{"formula": "cleavage of the B–O bond in the borosilicate glass model cluster BF2-OSi(OH)3 by aqueous H3PO4", "case": "associative attack at 1 molar etchant, with 3 more water molecules included explicitly", "xc": "ωB97M-V/C-PCM//B3LYP-D4", "remark": "this method missed its lab check", "ΔG of the adduct intermediate with respect to the separate reactants at 25 °C [kJ/mol]": -27.9}
{"formula": "aqueous Si(OH)-Ge at a corner of a ten-atom cage cut from silicon and capped with H, as on a (111) face, with Si elsewhere", "case": "reactant, before attack at the bond written as a dash", "xc": "ωB97M-V/SMD//B3LYP-D4", "Si(central)–Ge(leaving) Wiberg index": 0.96, "IAO partial charge of the central Si [e]": 0.59, "IAO charge on the leaving Ge [e]": 0.07, "highest occupied molecular orbital (HOMO) energy [eV]": -9.025, "ε_LUMO (orbital may be diffuse) [eV]": 0.227}
{"formula": "subsurface interstitial H under the ferromagnetic Ni(111) surface", "case": "the most weakly bound atom of an adsorbed layer of 10.5 H atoms/nm² (5 per cell), with the others left on the surface, most stable site 2.15 to 4.3 Å deep", "xc": "r²SCAN+rVV10 on rescaled rev-vdW-DF2 geometries", "remark": "the same calculation in rev-vdW-DF2 missed its lab check on pure metals", "energy relative to adsorbed H [eV]": 0.70}
{"formula": "OH-terminated α-cristobalite SiO2(101) with 4.9 OH nm⁻² as single silanols", "case": "reaction O-SiCl3* + H2O + pyridine → O-SiCl2(OH)* + pyridine·HCl (co-reactant's ligand exchange; following O-H* + SiCl4 → O-SiCl3* + HCl; the grafted Si is bonded to one O of the surface), cell area 1.63 nm²", "xc": "r²SCAN+rVV10", "remark": "this method missed its lab check on barriers; a higher saddle may lie on the way; the saddle covers only a later part of the step; the saddle covers only part of the step", "ΔE‡_rev (adsorbed products → TS) [eV]": 0.66}
{"formula": "W(110) surface with a 1/2 ML (2×1) oxygen overlayer in threefold sites", "case": "surface W atom (bonded to H, O and 10 W; 1.2 Å below the adsorbate-free surface's top heavy atom; one of 2 alike) beside the adsorbed product of the step H2 → H* + H* (H2 dissociates at a bond to H), adsorbed at a surface density of 0.88 × 10¹⁴ per cm²", "xc": "RPBE ΔSCF on r²SCAN+rVV10 geometries", "remark": "its lab check passed, but had no case like this; the product may have lower forms", "W 4f7/2 core-level binding energy relative to EF (calibrated against one experimental peak) [eV]": 31.54, "W 4f7/2 binding energy shift relative to the substrate peak [eV]": 0.15}
{"formula": "m-phase Hf0.5Zr0.5O2 with P21/c symmetry", "case": "Hf16Zr16O64 SQS supercell, one configuration, matched to the polar phase's (011) plane at -3% biaxial strain, own lowest-energy orientation", "xc": "DFT-LDA", "remark": "not checked against measurements", "ΔE relative to the polar Pca2_1 film [meV per formula unit]": -84.6}
{"formula": "Ni substituting for Si at the coherent interface of C54 TiSi2(001) with O-terminated α-quartz SiO2(0001)", "case": "one solute atom per 0.59 nm², matched at 1:1 surface cells, rotated by 0.1°, SiO2 strained by -2.9% and -3.4%, with a the shortest axis and c the longest", "xc": "GGA-PBEsol", "remark": "the same calculation in r2SCAN missed its lab check; an idealized interface, with no sites tried inside the SiO2; the conductor would break within itself first; the fracture surfaces are metastable; the bare oxygen-rich face may have a lower form", "Rice-Wang ΔW_sep per solute, solute retained on the cleaved TiSi2 surface (< 0 embrittling) [eV]": 0.04}
{"formula": "wurtzite ZnO", "sg": "P63mc", "case": "Cu on Zn's site next to In on Zn's site, in its lowest form at each charge", "xc": "HSE06 hybrid DFT", "remark": "not checked against measurements", "lowest principal value of the elastic dipole tensor for q = +1, EF = E_VBM (positive = expansive) [eV]": 4.8, "second-largest principal value of the elastic dipole tensor Pij at q = +1 with the Fermi level at the valence band edge (positive sign for expansion) [eV]": 7.7, "largest elastic dipole eigenvalue at charge +1, Fermi energy at the valence-band maximum (positive if the lattice expands) [eV]": 9.8}
{"formula": "amorphous Ru45W30C25", "case": "melt-quenched", "xc": "r²SCAN on PBEsol geometries", "remark": "some light atoms bonded to each other; a learned potential made the glass", "DOS at the Fermi level [states/(eV atom)]": 0.61}
{"formula": "CO on Ge(110) whose top Ge atoms each carry one H", "case": "coverage 0.74 × 10¹⁴ cm⁻², molecular state", "xc": "RPBE-D3//r²SCAN+rVV10", "remark": "not checked against measurements", "adsorption energy E_ads (negative = exothermic) [eV]": -0.11}
{"formula": "(Ca, Si)-codoped w-AlN with Ca on 16.7% and Si on 16.7% of cation sites", "case": "(0001)-oriented film at -3% biaxial strain, single Al32Ca8Si8N48 special quasirandom structure", "xc": "r²SCAN+rVV10", "average bond length of N [angstrom]": 1.846}
{"formula": "Al-site Ta at the coincidence interface of RuAl(110) on O-terminated α-quartz SiO2(0001)", "case": "optimal segregation site, A = 1.26 nm² per solute, coincidence lattice of 10:6 surface meshes, azimuthal rotation 0°, SiO2 strained by 1.1% and -1%", "xc": "r2SCAN meta-GGA", "remark": "an idealized interface, with no sites tried inside the SiO2; the partner has distorted; may not be fully relaxed; the host has moments that may be an artifact; the interface was relaxed in a higher electronic state", "d_min(Ta-O) at the Ta solute [angstrom]": 1.93, "d_min(Ta-Ru) at the Ta solute [angstrom]": 2.48, "Bader charge of solute Ta [e]": 1.84, "Ta solute Voronoi volume [Å^3]": 14.3}
{"formula": "diamond (carbon)", "case": "Li at an interstitial site, charge state q = 0, spin S = 1/2", "xc": "r²SCAN + T-matrix", "remark": "not checked against measurements; leaves out scattering by the defect's spin or reorientation", "lowest phonon resonance frequency (sharp or broad resonance) in the scattering phase shifts [THz]": 17}
{"formula": "bare (10-10) surface of AlN", "case": "ordered monolayer of the carboxylic acid C5H10O2 (R-COOH → RCOO* + H*, R = butyl, H* on a surface anion), grafting density 2.59 molecules/nm², 2 per simulation cell", "xc": "rev-vdW-DF2", "number of gauche defects in the tails [per cell]": 0, "average number of bonds to the surface [per molecule]": 2, "mean O_ads–Al_surf bond length [angstrom]": 1.88}
{"formula": "alpha-calcium fluoride", "case": "Y replacing Ca, spin-polarized, total moment 0 μB at charge state +1 and 1 μB at charge state 0", "xc": "r2SCAN meta-GGA", "remark": "one charge is never the lowest (negative U); this method missed its lab check", "trap level Et − Ev (+1/0) [eV]": 7.65, "trap depth Ec − Et (+1/0) [eV]": 0.38}
{"formula": "thermal ALD of TiSi2 on Si-terminated C49-TiSi2(021) (axes a < c < b) from Ti(CH3)2Cp2, then SiCl4, then H2", "case": "doses: 10 Pa for 2 s then 100 Pa for 10 s then 100 Pa for 10 s, with 5 s purges", "xc": "a mean-field microkinetic model on rev-vdW-DF2 (worse than guessing on published processes)", "remark": "this model missed its lab check; the model has no sink for the precursor's carbon, so any that stays limits growth; no growth of TiSi2, with solid TiC favoured; that may be false, as this functional puts deposition too far uphill", "net Si gain per ALD cycle at a substrate temperature of 400 °C [atoms/nm²]": 0.0051, "net Ti gain per ALD cycle at a substrate temperature of 400 °C [atoms/nm²]": 0.0073}
{"formula": "isolated In atom adsorbed on the bare (101) facet of anatase TiO2", "xc": "GGA-PBEsol", "remark": "the same calculation in r2SCAN+rVV10 missed its lab check on metal adatoms", "adatom binding energy relative to the free atom (negative = bound) [eV]": -2.549}
{"formula": "amorphous In-Ga-O with In:Ga = 3:1", "case": "O atom (bonded to 1 In and 2 Ga; 3.00 Å from the defect) at an O vacancy with one H 2.6 Å away (charge -1; as H on metal; the missing O was bonded to 3 In; the metals nearest to the vacant site are In at 1.6 Å, In at 2.2 Å, In at 2.5 Å, In at 2.8 Å and Ga at 3.0 Å)", "xc": "r2SCAN meta-GGA", "remark": "such values missed their lab check; a learned potential made the glass; it may ionize in a larger cell; metals trap two of the electrons, and in HSE06 such forms are almost never as stable as charge +1", "¹⁷O quadrupole coupling constant (C_Q) [MHz]": 3.18, "η (EFG)": 0.58}
{"formula": "gaseous SnEtCl3", "case": "name: trichloro(ethyl)tin", "xc": "G0W0@ωB97X-D3(BJ)//ωB97X-D3(BJ)", "remark": "not checked against measurements", "electron binding energy of occupied level 8, numbered downward from the highest with degenerate levels taken together [eV]": 14.2, "electron binding energy of occupied level 9, numbered downward from the highest with degenerate levels taken together [eV]": 15.4, "electron binding energy of occupied level 10, numbered downward from the highest with degenerate levels taken together [eV]": 16.4, "electron binding energy of occupied level 11, numbered downward from the highest with degenerate levels taken together [eV]": 17.0, "electron binding energy of occupied level 12, numbered downward from the highest with degenerate levels taken together [eV]": 21.3, "electron binding energy of occupied level 13, numbered downward from the highest with degenerate levels taken together [eV]": 24.7}
{"formula": "clean (110) surface of InSb", "case": "reaction Zn(C2H5)2(g) → ZnC2H5* + C2H5* (dissociative adsorption; ZnC2H5 goes to the Sb atom and C2H5 to the In atom) at two bonded surface atoms (bare In and bare Sb), 1.80 nm² supercell", "xc": "r²SCAN+rVV10", "remark": "not checked against measurements", "adsorption energy of the reactant before it reacts (negative values mean binding) [eV]": -0.92, "energy of the product relative to the separated reactants [eV]": -1.03}
{"formula": "the reaction Rh(hfac)(CO)2(g) + 10/3 O3(g) + 5/2 H2(g) → Rh(s) + 7 CO2(g) + 6 HF(g)", "case": "hfac: hexafluoroacetylacetonate", "xc": "optB88-vdW//rev-vdW-DF2", "remark": "this method missed its lab check, putting depositions too far uphill", "electronic reaction energy ΔEr [eV]": -28.87, "Gibbs free energy change at 200 °C for gaseous reactants and products each at 1 bar [eV]": -32.78, "Gibbs free energy change at 300 °C for gaseous reactants and products each at 1 bar [eV]": -33.66, "Gibbs free energy change at 400 °C for gaseous reactants and products each at 1 bar [eV]": -34.53}
{"formula": "vacancy-compensated Gd-doped Pca2₁ HfO2, Gd on 12.5% of cation sites and vacancies on 3.12% of O sites", "case": "Hf28Gd4O62 SQS supercell, one configuration, matched to the polar phase's (001) plane at +2% biaxial strain, own lowest-energy orientation", "xc": "r²SCAN+rVV10", "average volume per cation [Å^3]": 34.69, "half the trace of the in-plane stress tensor (tensile positive) [GPa]": 4.9}
{"formula": "Hf-doped GaAs (F-43m, 6.25% of Ga sites substituted, 1.4×10²¹ cm⁻³)", "case": "without spin-orbit coupling, periodic arrangement of neutral dopant atoms, undoped bulk r2SCAN cell dimensions", "xc": "r2SCAN meta-GGA", "remark": "not checked against measurements", "magnetic moment per impurity atom [Bohr magnetons]": 0.98, "local magnetic moment of Hf [Bohr magnetons]": 0.42, "magnetic moment on the nearest neighbors of Hf [Bohr magnetons]": -0.03}
{"formula": "pristine surface of amorphous InGaZnO4", "case": "N atom (in C2H6N; bonded to 2 C, and to Ga of the surface) of the adsorbed product of the step Hf(NMe2)3* → Hf(NMe2)2* + NMe2* (earlier: Hf(NMe2)4 dissociates at its bond to NMe2), adsorbed at a surface density of 0.86 × 10¹⁴ per cm²", "xc": "r²SCAN on r²SCAN+rVV10 geometries", "remark": "one small patch, and a learned potential made the glass; the product may have lower forms", "Bader effective charge of nitrogen in the ground state [e]": -1.26, "Bader charge on N in the core-hole state, including the charge of the hole [e]": -1.18, "extra electrons in the adsorbate's Bader volumes with the core hole relative to the ground state (overestimate of charge transfer)": 0.29}
{"formula": "amorphous In-Ga-O with In:Ga = 2:1", "case": "Ga atom (bonded to 5 O; 3.88 Å from the defect) at an O vacancy holding one H (charge +1; as H on metal; the missing O was bonded to 4 In; nearest metals In at 2.0 Å, In at 2.3 Å, In at 2.4 Å, In at 2.5 Å and In at 3.3 Å)", "xc": "r2SCAN meta-GGA", "remark": "not checked against measurements; a learned potential made the glass; includes a lasting rearrangement of the glass; without the cell's charged background, about 0.2 eV higher per unit of positive charge; with the core hole its sign may differ", "initial-state Ga 1s core-level binding energy shift relative to the Ga average in the defect-free film [eV]": 0.22, "defect-induced initial-state shift in the Ga 1s binding energy of the same atom [eV]": -0.03}
{"formula": "MgZn7Se8", "sg": "F-43m", "case": "Cu replacing Zn, alloy with ordered site occupancy, 4b crystallographic site with 4 adjacent selenium atoms, 2.47 Å away on average", "xc": "DD-RSH-CAM", "remark": "this method missed its lab check on levels", "zero-phonon line for electron capture in charge state 0 [eV]": 1.36, "relaxation energy E_rel (electron capture, initial charge 0) [eV]": 0.20, "avg. phonon energy (e⁻ capture at q = 0) [meV]": 25, "lower bound to the Huang-Rhys S factor for electron capture at a centre in charge state 0": 7.9, "classical ΔEb for nonradiative electron capture at charge 0 [eV]": 1.68, "peak emission energy Eem for electron capture at charge 0 (if radiative) [eV]": 1.16}
{"formula": "Ta4N5", "sg": "I4/m", "case": "Pt replacing Ta", "xc": "RPBE on r²SCAN geometries", "remark": "not checked against measurements", "Pt impurity formation energy, referenced to bulk Pt and bulk Ta [eV]": 4.98}
{"formula": "GaAs(110) surface terminated by one OH per top-layer Ga and one H per top-layer As", "case": "reaction O-H* + Si2Cl6 → O-Si(SiCl3)Cl2* + HCl (first ligand exchange; SiCl3 = trichlorosilyl), 1.35 nm² supercell", "xc": "r²SCAN+rVV10", "remark": "not checked against measurements", "adsorption energy of the reactant before it reacts (negative values mean binding) [eV]": -0.85, "E_rxn (separated products vs. separated reactants) [eV]": -0.87, "reaction energy from separated reactants to adsorbed products, before desorption [eV]": -1.09, "desorption energy of the gas-phase product [eV]": 0.22}
{"formula": "H2O(ads) → OH(ads) + H(ads) on Ir(211) at a F precoverage of 14.6 nm⁻²", "case": "supercell area of 1.09 nm²", "xc": "harmonic transition-state theory on rev-vdW-DF2", "remark": "this method missed its lab check on clean surfaces' barriers; the layer rearranges into a lower form than its reference; the layer rearranges into a higher form than its reference, and a lower one may exist; the layer has a lower arrangement that the search missed; the barrier may be too high, as the path starts above the reactants' lowest state", "lg(k_rev/s⁻¹) at 300 °C, site-normalised, unit coverages": 6.8}
{"formula": "HfZrO4 (HZO)", "sg": "Pc", "case": "H at an interstitial site complexed with F replacing O, 1Hf+2Zr-coordinated O site (mean 2.11 Å), net spin polarization 1 μB in the -1 charge state and 0 μB in the -2 charge state", "xc": "HSE06 hybrid DFT", "remark": "one charge is never the lowest (negative U); such energies were too low in their lab check", "E_abs for electron photoemission to the conduction band from q = -2 (vertical) [eV]": 1.95}
{"formula": "non-polar orthorhombic (Pbcn) HfO2 with Mg on 3.12% of the cation sites, compensating vacancies on 1.56% of the O sites and uncompensated vacancies on 1.56% of the O sites", "case": "stress-free, one quasi-random Hf31MgO62 cell", "xc": "HSE06 on r²SCAN+rVV10 geometries", "remark": "not checked against measurements", "E_HOMO − E_HOMO(polar Pca2_1 phase), anion-aligned [eV]": -0.16, "E_CBM − E_CBM(polar Pca21 phase), aligned at the anions [eV]": -0.28}
{"formula": "gaseous Al(OEt)", "case": "name: ethoxoaluminium", "xc": "binary-encounter-Bethe (BEB) theory on G0W0 levels//ωB97X-D3(BJ)", "remark": "this method missed its lab check", "total electron-impact ionization cross section at the peak [Å²]": 11.1}